DFT results

TaFeB3 (Cmcm, no. 63) by DFT (r2SCAN) => theoretical density 10.22 g/cc, decomposition energy (negative if stable) 37 meV/atom, E_coh per atom 6.77 eV/atom, density of states at the Fermi level 0.29 per eV per atom
C6H3O4N2Cl (C2/c) by r2SCAN+rVV10 => theoretical density 1.86 g/cc, decomposition energy (negative if stable) 630 meV/atom, E_coh per atom 4.82 eV/atom
Ca3Al2P4 (C2/c, no. 15) by DFT (r2SCAN) => theoretical density 2.47 g/cc, decomposition energy (negative if stable) -35 meV/atom, E_coh per atom 4.19 eV/atom; vs experiment: density = 2.474 g/cm³ (monoclinic, 200 K, calculated from X-ray cell)
ThNi2 (P6/mmm, no. 191) by DFT (r2SCAN) => theoretical density 10.68 g/cc, E_coh per atom 5.45 eV/atom, density of states at the Fermi level 1.08 per eV per atom
alpha-NaAlO2 by DFT (r2SCAN) => theoretical density 3.62 g/cc, decomposition energy (negative if stable) 29 meV/atom, E_coh per atom 5.37 eV/atom; vs experiment: density = 3.61 g/cm³ (α-NaFeO2 type, high-pressure form, synthesised at 110 kbar and 900 C)
PbZrO4 (I41/a, no. 88) by DFT (r2SCAN) => theoretical density 8.24 g/cc, decomposition energy (negative if stable) 47 meV/atom, E_coh per atom 5.62 eV/atom
CsK2Ag3As2 (R-3m, no. 166) by DFT (r2SCAN) => theoretical density 4.90 g/cc, decomposition energy (negative if stable) -20 meV/atom, E_coh per atom 2.56 eV/atom
RbSc5Te8 (C2/m) by r2SCAN+rVV10 => theoretical density 5.03 g/cc, E_coh per atom 4.46 eV/atom
Ta2Si (I4/mcm, no. 140) by DFT (r2SCAN) => theoretical density 13.48 g/cc, decomposition energy (negative if stable) -4 meV/atom, E_coh per atom 7.47 eV/atom, density of states at the Fermi level 0.47 per eV per atom; vs experiment: density = 13.54 g/cm³ (X-ray)
Ba2ZnO3 (C2/c) by DFT (r2SCAN) => theoretical density 6.17 g/cc, decomposition energy (negative if stable) -28 meV/atom, E_coh per atom 4.80 eV/atom
elpasolite-type Rb2NaAlF6 by DFT (r2SCAN) => theoretical density 3.93 g/cc, decomposition energy (negative if stable) -46 meV/atom, E_coh per atom 4.60 eV/atom
Zr2Ni3 (Cmcm, no. 63) by DFT (r2SCAN) => theoretical density 7.91 g/cc, decomposition energy (negative if stable) 92 meV/atom, E_coh per atom 5.43 eV/atom, density of states at the Fermi level 0.548 per eV per atom; vs experiment: Zr2Ni3 (amorphous): density = 7.81 g/cm³
ZrFe3Co3Ga6 (P-1, no. 2) by DFT (r2SCAN) => theoretical density 8.01 g/cc, decomposition energy (negative if stable) 36 meV/atom, E_coh per atom 4.20 eV/atom, density of states at the Fermi level 0.54 per eV per atom
GeSi7 (P-43m) by r2SCAN+rVV10 => theoretical density 2.75 g/cc, decomposition energy (negative if stable) 4 meV/atom, E_coh per atom 4.72 eV/atom
YIr3B2 (P6/mmm) by DFT (r2SCAN) => theoretical density 14.23 g/cc, E_coh per atom 7.07 eV/atom, density of states at the Fermi level 0.283 per eV per atom
K3YSb2O6 (P-3m1) by DFT (r2SCAN) => theoretical density 4.04 g/cc, decomposition energy (negative if stable) -52 meV/atom, E_coh per atom 4.58 eV/atom
ReTeS (F-43m, no. 216) by r2SCAN+rVV10 => theoretical density 8.98 g/cc, decomposition energy (negative if stable) -30 meV/atom, E_coh per atom 4.97 eV/atom
Ag2CdSiSe3S (Cm, no. 8) by DFT (r2SCAN) => theoretical density 5.24 g/cc, decomposition energy (negative if stable) 33 meV/atom, E_coh per atom 3.22 eV/atom
wolframite-type ScNbO4 (P2/c) by DFT (r2SCAN) => theoretical density 4.80 g/cc, decomposition energy (negative if stable) -54 meV/atom, E_coh per atom 7.00 eV/atom
Th5Si6 (Cmmm, no. 65) by DFT (r2SCAN) => theoretical density 8.61 g/cc, decomposition energy (negative if stable) 10 meV/atom, E_coh per atom 5.94 eV/atom, density of states at the Fermi level 0.56 per eV per atom
InSiTe3 (P-31m, no. 162) by rev-vdW-DF2 => theoretical density 5.60 g/cc, decomposition energy (negative if stable) -43 meV/atom
ordered Ge0.875Si0.125Te (Fm-3m, no. 225) by r2SCAN+rVV10 => theoretical density 6.23 g/cc, decomposition energy (negative if stable) 85 meV/atom, E_coh per atom 3.32 eV/atom
YMnSn2 (Pbam, no. 55) by DFT (r2SCAN) => theoretical density 6.83 g/cc, decomposition energy (negative if stable) -17 meV/atom, E_coh per atom 3.97 eV/atom, density of states at the Fermi level 0.47 per eV per atom
Fe5GaAl4 (P4/mmm), no spin by DFT (r2SCAN) => theoretical density 6.59 g/cc, E_coh per atom 4.06 eV/atom, density of states at the Fermi level 1.40 per eV per atom